First-principles data

compound; symmetry; system; method; result
InAlN2; Pna21; thulium substituting for indium (Tm_{In}); r2SCAN with HSE06 band edges; "number of unpaired electrons outside 4f shells in charge state +1 1; number of unpaired electrons outside 4f shells in charge state 0 0.00"
La2O2Se; P-3m1; hydrogen interstitial (H_{i}), in the growth that favours it most; r2SCAN with HSE06 band edges; defect formation enthalpy with the Fermi energy at midgap 1.21 eV